{"compound": "ordered Mg0.25Hg0.75S", "space_group": "P-43m, no. 215", "system": "(100) slab, terminated by a half layer of Hg, with 2 S beneath", "method": "r²SCAN+rVV10", "surface energy per unit area [J m⁻²]": 0.34}